Computed values

Calculations on YCuGa3 [I4mm] with r²SCAN yield a density of 6.84 g/cm³, a decomposition energy ΔEd (compound minus competing phases) of -20 meV/atom, a cohesive energy Ec of 3.85 eV/atom and a Fermi-level density of states of 0.24 per eV per atom.

Calculations on Nb6Ga3N2 [P6_3/mcm] with r²SCAN yield a density of 7.98 g/cm³, a cohesive energy Ec of 5.85 eV/atom and a Fermi-level density of states of 0.278 per eV per atom.

Calculations on NiCuAl3 [P3m1] with GGA-PBEsol yield a density of 4.84 g/cm³, a decomposition energy ΔEd (compound minus competing phases) of -9 meV/atom and a Fermi-level density of states of 0.20 per eV per atom.

Calculations on HfZr2O3 [P-62c] with r²SCAN yield a density of 8.91 g/cm³, a decomposition energy ΔEd (compound minus competing phases) of 36 meV/atom, a cohesive energy Ec of 7.24 eV/atom and a Fermi-level density of states of 0.02 per eV per atom.

Calculations on InSn2ON3 [R-3m] with r²SCAN yield a density of 7.24 g/cm³, a decomposition energy ΔEd (compound minus competing phases) of 62 meV/atom and a cohesive energy Ec of 4.13 eV/atom.

With r²SCAN, we obtain for MgZr3N [P3m1] a density of 5.38 g/cm³, a decomposition energy ΔEd (compound minus competing phases) of 91 meV/atom, a cohesive energy Ec of 5.46 eV/atom and a Fermi-level density of states of 0.68 per eV per atom.

Calculations on Y4HfC9 [I4/mmm] with r²SCAN yield a density of 5.60 g/cm³, a decomposition energy ΔEd (compound minus competing phases) of 159 meV/atom, a cohesive energy Ec of 6.88 eV/atom and a Fermi-level density of states of 0.26 per eV per atom.

With r²SCAN, we obtain for BeGa2SiAs4 [I-4] a density of 4.77 g/cm³, a decomposition energy ΔEd (compound minus competing phases) of 4 meV/atom and a cohesive energy Ec of 3.57 eV/atom.

With r²SCAN, we obtain for YScO3 [R-3] a density of 4.63 g/cm³, a decomposition energy ΔEd (compound minus competing phases) of 61 meV/atom and a cohesive energy Ec of 7.14 eV/atom. In the lab, YScO3 (perovskite, Pnma) shows a density of 4.931 g/cm³ (from unit-cell volume).

Calculations on Ta6C5 [P3_112] with r²SCAN yield a density of 14.43 g/cm³, a decomposition energy ΔEd (compound minus competing phases) of -12 meV/atom, a cohesive energy Ec of 8.52 eV/atom and a Fermi-level density of states of 0.25 per eV per atom.

Calculations on HgCdS2 [Pna21] with r2SCAN+rVV10 yield a density of 6.18 g/cm³, a decomposition energy ΔEd (compound minus competing phases) of 25 meV/atom and a cohesive energy Ec of 2.54 eV/atom.

With r²SCAN, we obtain for GeSi7N16 [R-3] a density of 4.59 g/cm³, a decomposition energy ΔEd (compound minus competing phases) of 377 meV/atom and a cohesive energy Ec of 5.23 eV/atom.